Simulation summary

gaseous InBr3(NHMe2)⁻, doublet, anion of: tribromo(dimethylamine)indium / ωB97X-D3(BJ) / maximum Br-In-N angle: 87 degrees